Simulation summary

compound & space group & system & method & remark & result \\
\hline
LaIr2B2C & I4/mmm & - & DFT-HSE06 & - & density of states within about 0.2 eV of the Fermi level 0.314 states/eV per atom \\
Ga$_{2}$PtCa & No. 63 & (010) surface, 10.1 Å thin film & DFT-HSE06 & - & density of states within about 0.2 eV of the Fermi level 0.394 states/eV per atom \\
ZnPdYb & - & (001)-cut slab, ≈8 Å thick, Yb → Y substitution at the outermost Yb sites & DFT-PBEsol & doubtful & density of states within about 0.2 eV of the Fermi level 1.355 states/eV per atom \\
CuMnZr$_{2}$ & No. 123 & - & DFT-PBEsol & - & density of states within about 0.2 eV of the Fermi level 0.896 states/eV per atom; mean Fermi velocity 3.500 10⁵ m/s; shear modulus (Hill average) 33.92 GPa; Young's modulus (Hill average) 94.40 GPa; elastic constant C11 230.9 GPa; elastic constant C12 101.5 GPa \\